compound; symmetry; method; result
LaMg4In15; P4/mmm; DFT-r2SCAN; "nearest neighbours (Mg–In) 3.19 Å; nearest neighbours (In–In) 3.23 Å; nearest neighbours (La–In) 3.27 Å"
SrTeSe3; Pnma, #62; r²SCAN+rVV10; "electrons per atom (filled shells, Te 5s) 1.8; band centre from the valence band top (filled shells, Te 5s) -11.86 eV; electrons per atom (filled shells, Te 5p) 3.3; electrons per atom (filled shells, Se 4p) 4.8; band centre from the valence band top (filled shells, Se 4p) -2.12 eV"
C8H8O5; P-1, #2; r²SCAN+rVV10; electron effective mass 5.90 m_e
Ag3TaSe2S2; Cmm2, #35; DFT-HSE06; computed band gap 2.56 eV
TaNbWMn; P4mm, #99; DFT-r2SCAN; "reflectance (450 nm) 57 %; reflectance (550 nm) 55 %; reflectance (633 nm) 56 %; reflectance (650 nm) 57 %"
SrAu4ZnAl2; R-3m, #166; DFT-r2SCAN; "unscreened plasma energy of free electrons 5.82 eV; least unscreened plasma energy over polarisations 3.27 eV; lowest plasmon 11.59 eV; plasmonic quality −ε1/ε2 at 633 nm 0.44; sunlight absorbed by an opaque piece 28 %; daylight through a 10 nm film 23 %"
Cs4ZnBi2; C2221, #20; r²SCAN+rVV10; "mean Bader charge (Cs) 0.68 e; mean Bader charge (Zn) -0.12 e; mean Bader charge (Bi) -1.30 e"
YbV(AsO4)2; C2/m; DFT-HSE06; "sizes of the largest moments within atomic spheres (V) 1.49 μB; sizes of the largest moments within atomic spheres (Yb) 0.98 μB"